{"compound": "aqueous conversion of [Ba(C3H2O4)(H2O)6] (distorted dodecahedral, singlet, ligand bound by 2 carboxyl O) to [Ba(C3H2O4)(H2O)6] (capped square antiprismatic, singlet, ligand bound by 3 carboxyl O)", "system": "ligand, in any protonation state: malonate", "method": "r2SCAN-D4/SMD//B3LYP-D4 with no outer waters", "remark": "not checked against measurements", "change in standard Gibbs free energy at 25 °C [kJ/mol]": 9.9}
{"compound": "reaction Ir(acac)(CO)2(g) → Ir(s) + CH3C(O)CHCCH2(g) + 1/2 CO2(g) + 3/2 CO(g) + 1/2 H2O(g)", "system": "acac: acetylacetonate", "method": "rev-vdW-DF2", "remark": "this method missed its lab check, putting depositions too far uphill", "electronic reaction energy ΔEr [eV]": 2.66, "free energy of reaction, ΔGr, at 200 °C and a partial pressure of 1 bar for each gas [eV]": 0.55, "free energy of reaction, ΔGr, at 300 °C and a partial pressure of 1 bar for each gas [eV]": 0.15, "free energy of reaction, ΔGr, at 400 °C and a partial pressure of 1 bar for each gas [eV]": -0.24}
{"compound": "hexagonal La2O3", "space_group": "P-3m1", "system": "Hf on La's site next to a vacancy of La, in the lowest form on its migration path", "method": "HSE06", "remark": "a rival form or path lies close; not checked against measurements", "lowest principal value of the defect elastic dipole, q = -2, Fermi energy at the valence-band maximum (expansion positive) [eV]": -4.8, "intermediate principal component of the defect elastic dipole in charge state -2, Fermi energy at the valence-band maximum, positive for a defect that expands the host [eV]": 1.2, "largest elastic dipole eigenvalue at charge -2, Fermi energy at the valence-band maximum (positive if the lattice expands) [eV]": 3.1}
{"compound": "m-hafnium dioxide", "system": "Os_Hf, total magnetic moment 3 μB for q = +1 and 2 μB for q = 0", "method": "HSE06", "remark": "the host also self-traps holes; such values missed their lab check", "FWHM at 0 K of the luminescence from hole capture by a centre of charge 0 [eV]": 0.50}
{"compound": "bare MgO(100) slab", "system": "etch step HF(g) → F (on 1 Mg) + H (on 1 O) (HF splitting its H-F bond, starting over Mg and O), computational cell spanning 1.41 nm² in the surface plane", "method": "HSE06-D3(BJ)//r2SCAN+rVV10", "remark": "not checked against measurements", "product energy relative to the separated reactants [eV]": -1.11}
{"compound": "zinc-blende BP", "space_group": "F-43m", "system": "Ni on B's site, with the pure elements as reservoirs", "method": "rev-vdW-DF2 with HSE06 band edges", "remark": "not checked against measurements", "defect formation energy E^f for a mid-gap Fermi level [eV]": 2.71, "energetically most favorable charge state, Fermi level halfway between VBM and CBM [e]": 0.00}
{"compound": "amorphous GaZnO_x (Ga/Zn = 5/1)", "system": "O atom (bonded to 2 Ga and 2 Zn; to 2 Ga and 1 Zn without the defect; 3.42 Å from the defect) at an O vacancy holding two H (charge +2; as one H on metal and a hydroxyl; the missing O was bonded to 2 Ga and 2 Zn; nearest metals Ga at 1.8 Å, Zn at 2.2 Å, Ga at 2.3 Å, Zn at 2.5 Å and Ga at 3.2 Å)", "method": "r2SCAN", "remark": "not checked against measurements; a learned potential made the glass; without the cell's charged background, about 0.2 eV higher per unit of positive charge; with the core hole its sign may differ", "initial-state O 1s core-level shift (CLS) from the mean O binding energy in the defect-free film [eV]": -0.32, "change in the atom's initial-state O 1s binding energy on introducing the defect [eV]": 0.02}
{"compound": "gas-phase ion-pair formation e⁻ + BCl3(NCMe) → BCl2(NCMe)⁺ + Cl⁻ + e⁻", "system": "NCMe: acetonitrile", "method": "CCSD(T)//ωB97X-D3(BJ)", "remark": "not checked against measurements", "reaction threshold energy from thermochemistry at 0 K [eV]": 6.53}
{"compound": "bare Ru(0001)", "system": "Hf(NO3)4 adsorbed on a full inhibitor layer of acetic acid (bound by AcOH → C2H3O2* + ½ H2; 7.6 per nm²), 1.57 nm² cell", "method": "r2SCAN+rVV10", "remark": "not checked against measurements; the adsorbed precursor is ionized, so this holds only at about one per cell", "molecular ΔE_ads (negative for binding) [eV]": -0.84}
{"compound": "an O vacancy in amorphous Ga-Zn oxide (Ga:Zn = 1:5)", "system": "150-atom sample no. 4", "method": "r2SCAN", "remark": "a learned potential made the glass; not checked against measurements", "average site energy over all O sites, referenced to the lowest-energy configuration found, q = +2, local relaxation only [eV]": 1.50, "width (σ) of the energy distribution over all O sites, q = +2, each only locally relaxed [eV]": 0.60}
{"compound": "CHCHC adsorbed on the Si-terminated TaSi2(10-12) surface", "method": "rev-vdW-DF2", "remark": "the surface itself rearranges", "net Bader charge of the adsorbate [e]": -2.18, "Δφ on adsorption at 1.53 nm² per adsorbate [eV]": -0.23, "highest harmonic vibrational frequency of the adsorbate [cm⁻¹]": 2991}
{"compound": "AbbA CbA-stacked antiparallel heterobilayer of ZrS2 on GaSe", "system": "stacking sequence read from the bottom up, capital letters denote anions, lattice-matched by strain", "method": "optB86b-vdW", "remark": "not checked against measurements", "electrostatic potential difference (vacuum above minus vacuum below) [mV]": -76.3, "ω_shear (rigid layers) [cm⁻¹]": 17.6, "layer-breathing mode (LBM) frequency for rigid layers [cm⁻¹]": 32.9}
{"compound": "interstitial N at the θ-CuAl2 (101)[010] symmetric tilt grain boundary", "system": "areal solute density 1.08 atoms/nm²", "method": "r2SCAN + Landauer transport", "remark": "this method missed its lab check on pure metals' clean boundaries; a lower structure of the clean boundary exists; may not be converged", "change in specific resistance relative to the clean grain boundary [fΩ m²]": 0.054, "resistance–area product (RA) [fΩ m²]": 0.723, "mean electron reflectance [%]": 41.4, "ballistic Landauer conductance per unit area [×10¹⁵ S/m²]": 0.5727}
{"compound": "polar orthorhombic (Pca21) Hf0.5Zr0.5O2 with Ti on 6.25% of the cation sites", "system": "film constrained in plane to the (111) net of the polar phase, biaxially strained by -1%, own lowest-energy orientation, alloy modeled by one Hf15Zr15Ti2O64 SQS", "method": "LDA", "remark": "not checked against measurements", "film energy relative to the polar orthorhombic phase (Pca2_1) film [meV per formula unit]": 0.0}
{"compound": "cobalt disilicide", "space_group": "No. 225", "system": "freestanding 0.31 nm thick membrane with (111) surface orientation, made, 3 atomic planes, Si termination top and bottom, bulk-truncated d12(Si–Co) = 0.77 Å, 300 K, I ∥ [1-21]", "method": "RPBE on rescaled r2SCAN geometries", "remark": "not checked against measurements", "ballistic Landauer conductance per unit width at μ − EF = -0.2 eV [G₀/nm]": 4.98, "ballistic Landauer conductance per unit width at μ − EF = -0.1 eV [G₀/nm]": 4.61, "ballistic Landauer conductance per unit width at μ − EF = +0.1 eV [G₀/nm]": 4.00, "ballistic Landauer conductance per unit width at μ − EF = +0.2 eV [G₀/nm]": 3.75}
{"compound": "the aqueous reaction H2O + [PH(O)2(OPH(O)(OH))]⁻ → PH(O)(OH)2 + [PH(O)2(OH)]⁻", "system": "undissociated molecules at 1 mol/L in pure water, no explicit solvent", "method": "LC-ωPBE-D3(BJ)/SMD//B3LYP-D4", "remark": "checked against only a few measurements", "ΔrG(25 °C) [kJ/mol]": 0.1}
{"compound": "the reaction CCHCHCCHCC* → CCHCHC* + CHCC* on Mo(110)", "method": "r2SCAN+rVV10//rev-vdW-DF2", "remark": "the same calculation in rev-vdW-DF2 missed its lab check", "reaction barrier measured from the adsorbed reactant [eV]": 1.11}
{"compound": "amorphous InGaO_x (In/Ga = 1/1)", "system": "Ga atom (bonded to 5 O; 3.06 Å from the defect) at an O vacancy holding one H (charge +1; as H on metal; the missing O was bonded to 3 In and 1 Ga; nearest metals Ga at 1.9 Å, In at 2.2 Å, In at 2.5 Å, In at 2.8 Å and In at 3.2 Å)", "method": "r2SCAN", "remark": "not checked against measurements; a learned potential made the glass; without the cell's charged background, about 0.2 eV higher per unit of positive charge; with the core hole its sign may differ", "initial-state Ga 1s core-level shift (CLS) from the mean Ga binding energy in the defect-free film [eV]": 0.02, "change in the atom's initial-state Ga 1s binding energy on introducing the defect [eV]": 0.06}
{"compound": "the aqueous cleavage of the Si-N bond of Si(OH)3-NH2 (a cluster model of silicon nitride) by acid hydrolysis with H3O⁺", "system": "4 further explicit waters, etchant at 1 mol/L, associative path", "method": "PBE0-D3(BJ)/SMD//B3LYP-D4", "remark": "this method missed its lab check", "reactant-complex free energy at 25 °C, referenced to the free reactants [kJ/mol]": -21.0, "Gibbs free energy of the first transition state (Si-O bond formation) relative to the separated reactants at 25 °C [kJ/mol]": -1.7, "free energy of intermediate 1 (adduct) at 25 °C with respect to the separated reactants [kJ/mol]": -21.0, "relative Gibbs energy of the adduct INT2 (25 °C, separated reactants as zero) [kJ/mol]": -10.5, "free energy of the third transition state (Si-N bond breaking) with respect to the isolated reactants at 25 °C [kJ/mol]": 4.0, "ΔGPC relative to isolated reactants (T = 25 °C) [kJ/mol]": -79.7}
{"compound": "a-SiO2 (4.1 OH/nm²)", "system": "Cl atom (bonded to Ga; one of 3 alike) of intact adsorbed GaCl3, coverage 0.69 × 10¹⁴ cm⁻²", "method": "HSE06 ΔSCF on r2SCAN+rVV10 geometries", "remark": "its lab check passed, but had no case like this; one small patch, and a learned potential made the glass; the surface is metastable, as it has a lower form", "chlorine 2p3/2 ionisation energy referred to the adsorbate-free surface's vacuum level after calibration against a single measured line [eV]": 204.68}
{"compound": "a-Ga2O3", "system": "Ga atom (bonded to 4 O; 2.59 Å from the defect) at interstitial H (charge -1; as a hydroxyl; nearest metals Ga at 2.4 Å, Ga at 2.5 Å, Ga at 2.5 Å, Ga at 2.6 Å and Ga at 2.7 Å)", "method": "r2SCAN", "remark": "such values missed their lab check; a learned potential made the glass; metals trap two of the electrons, and in HSE06 such forms are almost never as stable as charge +1; includes a lasting rearrangement of the glass", "nuclear quadrupole coupling constant C_Q of ⁷¹Ga [MHz]": 19.8, "ηQ": 0.32}
{"compound": "dissociative ionization of gas-phase SiH2I2 by electron impact to give SiHI2⁺ + H + 2e⁻", "method": "CCSD(T)//ωB97X-D3(BJ)", "remark": "not checked against measurements", "reaction threshold energy from thermochemistry at 0 K [eV]": 11.03}
{"compound": "bond scission of adsorbed CH3CH2O that gives CH3CHO* and H* on tungsten (110)", "method": "RPBE//rev-vdW-DF2", "remark": "not checked against measurements", "reaction energy at infinite separation of the adsorbed species [eV]": -0.20}
{"compound": "CH3* → CH2* + H* on the Si/Ti-terminated C54-TiSi2(131) surface (lattice parameters a < b < c)", "method": "RPBE//rev-vdW-DF2", "remark": "not checked against measurements", "reaction energy at infinite separation of the adsorbed species [eV]": 0.19}